{"formula": "diamond(111) surface with a full monolayer of H, one per top C atom", "case": "etch step (*C)3CH + HCl(g) → (*C)3CCl + H2(g) (HCl replacing H), periodic slab with a lateral area of 0.88 nm²", "xc": "r2SCAN+rVV10", "remark": "the saddle may be that of another motion", "Δμz per cell (TS − initial surface, z pointing out of the surface) [e Å]": -1.37}
{"formula": "Si(111):H (1 H per top Si)", "case": "etch step I2(g) → I (on a further Si) + I (on a further Si), with the surface's Si-Si parted, and Si-H formed (the first reaction of I2 near the Si-Si back bond of (*Si)3SiI), periodic slab with a lateral area of 1.15 nm²", "xc": "r2SCAN+rVV10", "change in surface-normal dipole per cell with products adsorbed vs. the pre-reaction surface (outward positive) [e Å]": -0.32}
{"formula": "clean GaN(11-20) slab", "case": "reaction AsH3(g) → AsH2* + H* (dissociative adsorption; AsH2 goes to the Ga atom and H to the N atom) at two bonded surface atoms (bare Ga and bare N), periodic cell with a 1.14 nm² cross section", "xc": "r2SCAN+rVV10", "change in the supercell dipole moment along the outward surface normal from the pre-reaction surface to the TS [e Å]": -0.09, "Δμ⊥ of the cell (outward), products adsorbed relative to the surface before the step [e Å]": -0.12}
{"formula": "otherwise clean Si(001)-2×1, with its top layer of Ge", "case": "reaction BCl* → B* + Cl* (decomposition of an adsorbed fragment; the group's Cl moves to a surface Ge atom that is two bonds from its site) bridging the two atoms of one dimer (Ge and Ge), 2.36 nm² cell", "xc": "r2SCAN+rVV10", "remark": "a state with two lone dangling bonds may have a lower, spin-polarized form; the reference surface isn't in its lowest form", "Δμ⊥ of the cell (outward), products adsorbed relative to the surface before the step [e Å]": -0.32}